DFT results

PBEsol run on Sr2CdO3 in Immm, (010) surface, 10.1 Å film finished: EA = 2.11 eV
r2SCAN+rVV10 run on In2SeS in Imm2, 2D sheet, 1L nanosheet finished: EA = 4.27 eV